When the reaction Ni(CH2CHCH2)Cp(g) + 1/2 Si2H6(g) → NiSi(s) + 8/5 CpH(g) + 17/10 H2(g) is calculated with RPBE//rev-vdW-DF2 (remark: this method missed its lab check, putting depositions too far uphill), the ΔEel for the reaction is -1.23 eV, the reaction free energy at 200 °C with each gas at 1 bar is -2.30 eV, the reaction free energy at 300 °C with each gas at 1 bar is -2.50 eV and the reaction free energy at 400 °C with each gas at 1 bar is -2.69 eV.
We ran optB88-vdW//rev-vdW-DF2 on the reaction RuO4(g) + 8/3 NH3(g) → Ru(s) + 4/3 N2(g) + 4 H2O(g) (remark: this method missed its lab check, putting depositions too far uphill) and found that its ΔEel for the reaction is -4.03 eV, its reaction free energy at 200 °C with each gas at 1 bar is -5.33 eV, its reaction free energy at 300 °C with each gas at 1 bar is -5.59 eV and its reaction free energy at 400 °C with each gas at 1 bar is -5.84 eV.
We ran RPBE//rev-vdW-DF2 on the reaction Al(CH3CH(CH2)CH3)3(g) + CoCp(CO)2(g) → CoAl(s) + CpH(g) + CH3CH(CH3)CH3(g) + 2 CH3C(CH2)CH3(g) + 2 CO(g) (remark: this method missed its lab check, putting depositions too far uphill) and found that its ΔEel for the reaction is 0.44 eV, its reaction free energy at 200 °C with each gas at 1 bar is -2.63 eV, its reaction free energy at 300 °C with each gas at 1 bar is -3.21 eV and its reaction free energy at 400 °C with each gas at 1 bar is -3.79 eV.
We ran r²SCAN+rVV10//rev-vdW-DF2 on the reaction 1/2 [RhCl(PF3)2]2(g) + 1/4 Si2H6(g) → Rh(s) + 2 PF3(g) + 1/2 SiCl2(g) + 3/4 H2(g) (remark: this method missed its lab check, putting depositions too far uphill) and found that its ΔEel for the reaction is 1.64 eV, its reaction free energy at 200 °C with each gas at 1 bar is -0.37 eV, its reaction free energy at 300 °C with each gas at 1 bar is -0.75 eV and its reaction free energy at 400 °C with each gas at 1 bar is -1.12 eV.
When the reaction Ir(EtCp)(chd)(g) + 69/2 N2O(g) → Ir(s) + 13 CO2(g) + 69/2 N2(g) + 17/2 H2O(g) (chd: 1,3-cyclohexadiene) is calculated with RPBE//rev-vdW-DF2 (remark: this method missed its lab check, putting depositions too far uphill), the ΔEel for the reaction is -84.69 eV, the reaction free energy at 200 °C with each gas at 1 bar is -101.06 eV, the reaction free energy at 300 °C with each gas at 1 bar is -104.15 eV and the reaction free energy at 400 °C with each gas at 1 bar is -107.30 eV.
We ran rev-vdW-DF2 on the reaction Pt(CH2CHCH2)2(g) + SiH2I2(g) → PtSi(s) + 2 CH3CHCH2(g) + I2(g) (remark: this method missed its lab check, putting depositions too far uphill) and found that its ΔEel for the reaction is -2.08 eV, its reaction free energy at 200 °C with each gas at 1 bar is -2.72 eV, its reaction free energy at 300 °C with each gas at 1 bar is -2.87 eV and its reaction free energy at 400 °C with each gas at 1 bar is -3.03 eV.
When the reaction WBr5(g) + 9/4 Si2H6(g) → WSi2(s) + 5/2 SiBr2(g) + 27/4 H2(g), per WBr5 consumed is calculated with RPBE//rev-vdW-DF2 (remark: this method missed its lab check, putting depositions too far uphill), the ΔEel for the reaction is -0.77 eV, the reaction free energy at 200 °C with each gas at 1 bar is -4.40 eV, the reaction free energy at 300 °C with each gas at 1 bar is -5.08 eV and the reaction free energy at 400 °C with each gas at 1 bar is -5.77 eV.
When the overall reaction MoF5(g) + (5/4) SiH4(g) → Mo(s) + (5/4) SiF4(g) + (5/2) H2(g) is calculated with optB88-vdW//rev-vdW-DF2 (remark: this method missed its lab check, putting depositions too far uphill), the ΔEel for the reaction is -5.67 eV, the reaction free energy at 200 °C with each gas at 1 bar is -6.19 eV, the reaction free energy at 300 °C with each gas at 1 bar is -6.29 eV and the reaction free energy at 400 °C with each gas at 1 bar is -6.39 eV.